Computed values

a-InGaO (In:Ga = 2:1), O atom (neighbours Ga at 1.84 Å (which has 4 O), In at 2.10 Å (5 O), In at 2.11 Å (5 O)), melt-quench model no. 8, without defects
functional: r2SCAN ΔSCF
remark: not checked against measurements; a learned potential made the glass
oxygen 1s core-level binding energy minus its mean value in the film without defects: 0.06 eV

amorphous In-Ga-Zn oxide (In:Ga:Zn = 1:3:6), O atom (of a hydroxyl; neighbours In at 2.10 Å (which has 5 O), Zn at 2.26 Å (5 O), In at 2.28 Å (5 O); H at 0.990 Å; 0.99 Å from the defect) at an O vacancy holding two H (charge +2; as one H on metal and a hydroxyl; the missing O was bonded to 3 In and 1 Zn; nearest metals In at 2.2 Å, In at 2.4 Å, Zn at 2.5 Å, In at 3.1 Å and In at 3.2 Å)
functional: HSE06 ΔSCF on r2SCAN geometries
remark: a learned potential made the glass; without the cell's charged background, about 0.2 eV higher per unit of positive charge
oxygen 1s core-level binding energy minus its mean value in the film without defects: 1.17 eV

α-cristobalite SiO2(101) surface with 4.9 single silanol groups per nm², O atom (in CH5O3Si; bonded to 2 O) of the adsorbed product of the step O-SiH2Me* + O3 → O-SiHMe(OOOH)* (earlier: SiH3Me binds at O-H and loses H as H2), surface concentration Γ = 0.61 nm⁻²
functional: r2SCAN ΔSCF on r2SCAN+rVV10 geometries
remark: not checked against measurements; the product may have lower forms; less sure, as electrons probably drifted into a level that the hole pulls down
core-level O 1s binding-energy shift relative to O bonded to 2 O in gaseous O3: -6.48 eV
final-state relaxation contribution to the O 1s core-level shift, referenced to O bonded to 2 O in the free O3 molecule: -1.90 eV

amorphous In-Ga-Zn oxide (In:Ga:Zn = 1:2:1), O atom (of those within 4 Å) whose 1s level changes most at an O vacancy (charge +2)
functional: r2SCAN ΔSCF
remark: not checked against measurements; a learned potential made the glass; without the cell's charged background, about 0.2 eV higher per unit of positive charge; some sites aren't minima in HSE06; some sites include a lasting rearrangement of the glass
average O 1s BE shift for the 3 sites with 2 In and 1 Ga nearest neighbors (vs. the O mean in the defect-free film): -0.21 eV
average O 1s BE shift for the 3 sites with 1 In and 2 Ga nearest neighbors (vs. the O mean in the defect-free film): 0.40 eV
avg. ΔBE(O 1s) (4 sites bonded to 1 In + 2 Ga + 1 Zn, vs. mean O BE of the defect-free film): 0.87 eV

monoclinic HfO2 in P21/c, Sc on Hf's site next to a vacancy of O, charge +1, on the O site with 3 Hf at 2.04 to 2.14 Å, atom: O with 2 Hf at 2.00 to 2.10 Å and 1 Sc at 2.14 Å, 2.1 Å from the defect
functional: r2SCAN ΔSCF
remark: such values missed their lab check
oxygen 1s core-electron binding energy minus its value at the same site in the defect-free lattice: 0.20 eV
O 1s BE shift referenced to the mean over O sites in the pristine host: -0.04 eV
initial-state component of the oxygen 1s XPS chemical shift, referenced to the same crystallographic site in the defect-free host: 0.29 eV
final-state contribution to the O 1s core-level shift relative to the same site in the perfect crystal: -0.09 eV

0.5 ML O(3-fold hollow)/W(110)-(2×1), O atom (in CO; bonded to C) of reacted Mo(CO)6 (split into C5MoO5 (on O) and CO (on W)), surface concentration Γ = 0.88 nm⁻²
functional: RPBE ΔSCF on r2SCAN+rVV10 geometries
remark: not checked against measurements; other products may be lower
O 1s XPS chemical shift (work function of the adsorbate-free surface added) from O bound to C in gas-phase molybdenum hexacarbonyl: -3.57 eV

a-InZnO (In:Zn = 1:3), O atom (neighbours Zn at 2.05 Å (which has 4 O), In at 2.07 Å (5 O), In at 2.15 Å (5 O), In at 2.39 Å (5 O); 3.62 Å from the defect) at an O vacancy holding one H (charge -1; as H on metal; the missing O was bonded to 2 In and 2 Zn; nearest metals Zn at 1.9 Å, In at 1.9 Å, Zn at 2.1 Å, In at 2.4 Å and Zn at 2.7 Å)
functional: HSE06 ΔSCF on r2SCAN geometries
remark: not checked against measurements; a learned potential made the glass; it may ionize in a larger cell; metals trap two of the electrons, and in HSE06 such forms are almost never as stable as charge +1; without the cell's charged background, about 0.2 eV higher per unit of positive charge
oxygen 1s core-level binding energy minus its mean value in the film without defects: -0.02 eV

a-InZnO (In:Zn = 5:1), O atom (neighbours In at 2.04 Å (which has 5 O), In at 2.12 Å (5 O), In at 2.27 Å (6 O), Zn at 2.35 Å (5 O); 2.58 Å from the defect) at an O vacancy (charge +2; the missing O was bonded to 3 In and 1 Zn; nearest metals Zn at 2.1 Å, In at 2.4 Å, In at 2.5 Å, In at 2.6 Å and In at 3.1 Å)
functional: HSE06 ΔSCF on r2SCAN geometries
remark: not checked against measurements; a learned potential made the glass; without the cell's charged background, about 0.2 eV higher per unit of positive charge
oxygen 1s core-level binding energy minus its mean value in the film without defects: 0.09 eV

non-crystalline Ga2O3, O atom (neighbours Ga at 1.92 Å (which has 4 O), Ga at 2.00 Å (4 O), Ga at 2.01 Å (5 O), Ga at 2.34 Å (5 O); 2.07 Å from the defect) at an O vacancy (charge +2; the missing O was bonded to 3 Ga; nearest metals Ga at 1.7 Å, Ga at 2.1 Å, Ga at 2.8 Å, Ga at 3.1 Å and Ga at 3.6 Å)
functional: HSE06 ΔSCF on r2SCAN geometries
remark: not checked against measurements; a learned potential made the glass; includes a lasting rearrangement of the glass; without the cell's charged background, about 0.2 eV higher per unit of positive charge
oxygen 1s core-level binding energy minus its mean value in the film without defects: 0.96 eV

Pt(111) (clean surface), O atom (in CO; bonded to C) of the adsorbed product of the step Ni(CO)4 → Ni(CO)3* + CO*, surface concentration Γ = 0.94 nm⁻²
functional: PBEsol ΔSCF on r2SCAN+rVV10 geometries
remark: not checked against measurements; the program warned about the relaxation's electronic state; the product may have lower forms
O 1s binding energy shift relative to O bonded to C in gas-phase Ni(CO)4 (work function of the adsorbate-free surface added): -4.00 eV

a-GaZnO (Ga:Zn = 1:2), O atom (of a hydroxyl; neighbours Ga at 1.99 Å (which has 3 O), Zn at 2.01 Å (4 O), Zn at 2.08 Å (4 O); H at 1.033 Å; 1.03 Å from the defect) at interstitial H (charge -1; as a hydroxyl; nearest metals Ga at 2.4 Å, Zn at 2.5 Å, Zn at 2.5 Å, Zn at 2.7 Å and Zn at 2.7 Å)
functional: r2SCAN ΔSCF
remark: a learned potential made the glass; metals trap two of the electrons, and in HSE06 such forms are almost never as stable as charge +1; includes a lasting rearrangement of the glass; without the cell's charged background, about 0.2 eV higher per unit of positive charge
oxygen 1s core-level binding energy minus its mean value in the film without defects: 1.00 eV

HfO2/SiO2 on Si0.5Ge0.5(001) strained to Si, O atom (bonded to 2 Si at 1.62 to 1.64 Å with an angle of 150°; 2.0 Å from the defect's centre; at the Si0.5Ge0.5/SiO2 interface at the channel's lower face) at a Si dangling bond (backed by one Ge, one O and one Si) with added F (charge 0; 0.2 Å into the amorphous SiO2 from the Si0.5Ge0.5/SiO2 interface at the channel's lower face) in a stack
functional: PBEsol ΔSCF on HSE06 geometries
remark: atoms' shifts narrowly missed their lab check; one small model of the interface; the alloy is an ordered stand-in
ΔE_B(O 1s) relative to the same atom in the defect-free system: 0.13 eV
initial-state contribution to the O 1s core-level shift relative to the same atom without the defect: 0.10 eV
O 1s chemical shift due to final-state effects, relative to the same atom in the defect-free system: 0.03 eV